First-principles data

Zn₃CdSSeTe₂ (space group Cm) by r2SCAN → energy of formation -0.68 eV/atom
LiAl₂NbO₆ (space group R3) by SevenNet-0+D3(BJ) (machine-learned potential) → energy of formation -2.77 eV/atom